DFT results

Compound; Space group; System; Functional; Remark; Result
diamond cubic silicon; Fd-3m; N–O defect pair (N_i–O_i), charge -1, Cs symmetry, local vibrational mode: the 2nd highest of 5; HSE06 at r2SCAN's lattice; -; harmonic frequency calculated in the 64-atom host supercell with one k-point 980 1/cm
AlCl3 adsorbed at the bare (111) facet of Cu2O; -; intact molecule, surface coverage 0.81 nm^-2; ωB97M-V//r2SCAN+rVV10; "not checked against measurements; distant slab atoms move, so it may depend on the cell's size; the surface is metastable, as it has a lower form"; adsorption energy referenced to half a gas-phase Al2Cl6 molecule -3.21 eV
bare Mo(110) versus amorphous InGaZnO4 with 6.9 OH per nm²; -; initial uptake of Mo(CO)6 with no inhibitor, precursor at 10 Pa; transition-state theory on r2SCAN+rVV10 (no better than guessing on published processes); "this method missed its lab check on sticking probabilities; first steps on ideal surfaces, not a film's selectivity; one patch of a glass that a learned potential made; the slab has a lower form; this approach missed its lab check on selectivity; uptake on Mo(110) may be too high"; "orders of magnitude by which uptake on Mo(110) is faster than on InGaZnO4 at 150 °C 8.7; orders of magnitude by which uptake on Mo(110) is faster than on InGaZnO4 at 250 °C 7.9; orders of magnitude by which uptake on Mo(110) is faster than on InGaZnO4 at 350 °C 7.2"
InGaZnO4 with an amorphous structure; -; "O atom (bonded to 2 In and 2 Zn; 2.61 Å from the defect) at an O vacancy holding two H (charge +2; as one H on metal and a hydroxyl; the missing O was bonded to 1 In and 2 Ga; nearest metals Ga at 1.9 Å, Ga at 2.1 Å, In at 2.3 Å, Zn at 2.9 Å and Zn at 3.1 Å)"; LAK on r2SCAN geometries; "such values missed their lab check; a learned potential made the glass; includes a lasting rearrangement of the glass"; C_Q(¹⁷O) -2.65 MHz
homogeneous gas-phase protolytic reaction between WCl6 and HCOOH producing W(HCOO)Cl5 and HCl; -; -; ωB97X-D3(BJ); -; "r_W–O (new bond in product 1) 1.86 Å; Mayer bond order between the newly bonded W and O atoms in the first product 1.15; Hirshfeld atomic charge of tungsten in product 1 0.63 e; H–Cl internuclear separation for the new bond in the second-listed product 1.28 Å; Mayer's bond order for the new hydrogen-chlorine bond in the second-listed product 0.99"
BH3 adsorbed on the clean Rh(111) surface; -; intact molecule, surface coverage 1.01 nm^-2; r2SCAN+rVV10; this method missed its lab check; adsorption energy referenced to half a gas-phase B2H6 molecule -1.90 eV
reaction Ti(CH3CH(CH3)O)3(CH3C(CH3)O)* → Ti(CH3CH(CH3)O)3* + CH3C(CH3)O* on Si-terminated C49-TiSi2(021) (axes a < c < b); -; -; harmonic transition-state theory on RPBE//rev-vdW-DF2; "the surface itself rearranges; the barrier may be too low, as DFT didn't follow the whole path"; log10(k_rev/s⁻¹) at 300 °C, per site at unit coverages -1.7
wurtzite AlN alloyed with Mg and Si at 8.33% and 8.33% of the cation sites, respectively; -; (0001) layer biaxially strained by -3%, one Al40Mg4Si4N48 quasirandom cell, no configurational averaging; GGA-PBEsol; not checked against measurements; √(C33^D/ρ) 11.30 km s⁻¹
7-layer stack of H-MoTe2 in AbA BcB CaC AbA BcB CaC AbA stacking; -; stacking listed bottom to top, anions in uppercase; optB86b-vdW; not checked against measurements; "E_VBM − E_vac (top side) -5.030 eV; vacuum-aligned CBM (top-side vacuum reference) -4.368 eV"
the reaction PF* → F* + P* on Si-terminated tetragonal MoSi2(112); -; -; RPBE//rev-vdW-DF2; "not checked against measurements; the surface itself rearranges"; energy change of the surface reaction, each species adsorbed on its own -1.82 eV
adsorbate-free Co (0001) facet; -; "surface Co atom (bonded to H and 9 Co; level with the adsorbate-free surface's top heavy atom; one of 4 alike) beside reacted H2S (split into S (on Co) and 2 × H (on Co)), surface coverage 1.19 nm⁻²"; r2SCAN on r2SCAN+rVV10 geometries; other products may be lower; "Bader effective charge of cobalt in the ground state 0.07 e; Bader charge of Co with the core hole (hole charge included) -0.05 e; local spin magnetic moment on Co in the ground state 1.83 μB; μ_spin(Co) with the core hole 0.48 μB"
amorphous multicomponent oxide with In, Ga and Zn cations in a mole ratio of 1:2:1; -; O atom (bonded to 2 Ga and 1 Zn at 1.84 to 2.05 Å), defect-free, melt-quenched sample 4; r²SCAN; "such values missed their lab check; a learned potential made the glass"; "C_Q(¹⁷O) 5.09 MHz; electric-field-gradient (EFG) asymmetry η 0.67"